crystal, system, method, remark, result
anatase cell of 8 TiO2 units with 1 of its titanium atoms replaced by cerium, "stress-free, space group Cmm2, the ideal anatase cell's axes a ≤ b", r2SCAN+rVV10, not checked against measurements; functionals give different space groups; includes local shifts around the defects, mean polar off-centring of titanium along the a axis 0.000 Å; polar displacement parallel to b averaged over titanium sites 0.000 Å; mean Ti polar displacement along the c axis 0.055 Å
"TiO2:Er (rutile, 2 Er_Ti + 1 V_O in 16 f.u.)", "stress-free P1 cell, most stable atomic arrangement found, axes from the ideal rutile unit cell (a ≤ b)", r2SCAN+rVV10, not checked against measurements; the rutile cell can't hold a distortion that may lower it; undoped rutile TiO2 comes out much too soft; includes local shifts around the defects, mean polar off-centring of titanium along the a axis 0.048 Å; polar displacement parallel to b averaged over titanium sites 0.042 Å; mean Ti polar displacement along the c axis 0.025 Å
anatase TiO2 with 2 Al for Ti and 2 interstitial H in 8 formula units, "lowest arrangement found, stress-free, space group P21, the ideal anatase cell's axes a ≤ b", PBEsol, not checked against measurements; includes local shifts around the defects, mean polar off-centring of titanium along the a axis 0.023 Å; polar displacement parallel to b averaged over titanium sites 0.023 Å; mean Ti polar displacement along the c axis 0.000 Å; ionic polarisation using formal charges 0.7 μC/cm2
perovskite BaTiO3, "stress-free, space group R3m, pseudocubic axes a ≤ b ≤ c", r2SCAN+rVV10, not checked against measurements, mean polar off-centring of titanium along the a axis 0.106 Å; polar displacement parallel to b averaged over titanium sites 0.106 Å; mean Ti polar displacement along the c axis 0.108 Å